{"formula": "amorphous SiO2 with 4.1 OH per nm², carrying the product of O-H* + MoOF4 → O-MoOF3* + HF", "case": "reaction MoOF3* + H2 → MoHOF2* + HF, at a gas pressure of 10 Pa, in a 1.45 nm² simulation cell", "xc": "transition-state theory on ωB97M-V//r2SCAN+rVV10", "remark": "not checked against measurements; one patch of a glass that a learned potential made; the slab has a lower form", "log10 of net reaction events per site per second at 150 °C, disregarding competing reactions": -18.8, "log10 of net reaction events per site per second at 250 °C, disregarding competing reactions": -14.8, "log10 of net reaction events per site per second at 350 °C, disregarding competing reactions": -12.0, "log10 of net reaction events per site per second at 450 °C, disregarding competing reactions": -10.0}